formula, system, method, remark, result
Ru(CH3NC(CH3)NCH2)(Me-amd)(CO)2 adsorbed on Ru(0001) precovered with 12.6 Si per nm², "1.59 nm² cell, Me-amd: N,N'-dimethylacetamidinate", r2SCAN+rVV10//rev-vdW-DF2, "the same calculation in rev-vdW-DF2 missed its lab check on clean surfaces; the surface itself rearranges; the layer rearranges into a higher form than its reference, and a lower one may exist; an adsorbed state may be short-lived; the layer has a lower arrangement that the search missed; the search may have missed a lower arrangement of the layer", "ΔEf (vs. Ru(s), CH4(g), NH3(g), H2O(g), H2(g)) 11.43 eV"
"La-substituted HfO2 in the monoclinic P21/c structure (12.5% of cation sites, filled layer by layer in adjacent planes normal to the polar phase's c axis) with charge-balancing vacancies on 3.12% of the O sublattice", Hf28La4O62 cell at its equilibrium lattice parameters, PBEsol, -, average clamped static dielectric constant 20.7; smallest principal value of εr^S (static) 17.8; middle eigenvalue of the static dielectric tensor at fixed strain 21.4; highest principal static k value at fixed strain 22.9
4H-SiC, "rhenium-on-silicon substitution, 4H polytype, charge 0, spin 1/2, on the hexagonal site of Si, about Cs symmetry, nucleus: C with 3 Si at 1.88 Å and 1 Re at 2.00 Å, 2.0 Å from the atom with the most spin, mean of 3 alike", r2SCAN on HSE06 geometries, a mean over unlike nuclei or directions, Voronoi spin population of the atom 0.022 electrons
V_O near the a-SiO2/1L-MoS2 interface, "2-coordinated site (all Si) in amorphous SiO2, 1.8 Å away from interface 1", HSE06+D3(BJ), one site in one model; includes a wider rearrangement of the stack; not converged with the cell's size; this method missed its lab check; includes rebonding, mass-weighted distortion ΔQ (+2/0) 21.9 amu^½ Å